Simulation summary

- Cu(acac)2 → Cu(CH₃C(O)CHC(CH₂)O)(acac) + H (all species adsorbed on Cu(111)), acac: acetylacetonate: harmonic transition-state theory on rev-vdW-DF2 (remark: this method missed its lab check on barriers) log10 of the forward rate constant in s⁻¹ (200 °C) 2.1, log10 of the forward rate constant in s⁻¹ (300 °C) 3.9, log10 of the forward rate constant in s⁻¹ (400 °C) 5.1, log10 of the backward rate constant in s⁻¹ (300 °C, per site at unit coverages) 5.1, log10 of the reaction probability per collision from the gas (300 °C) -0.7
- CH₃NC(CH₃)NCH₂* + O* → CH₃NC(CH₃)NCH* + OH* on Ru(0001): harmonic transition-state theory on r2SCAN+rVV10//rev-vdW-DF2 (remark: the same calculation in rev-vdW-DF2 missed its lab check on barriers) log10 of the forward rate constant in s⁻¹ (200 °C, per site at unit coverages) -2.1, log10 of the forward rate constant in s⁻¹ (300 °C, per site at unit coverages) 0.6, log10 of the forward rate constant in s⁻¹ (400 °C, per site at unit coverages) 2.6, log10 of the backward rate constant in s⁻¹ (300 °C, per site at unit coverages) 4.7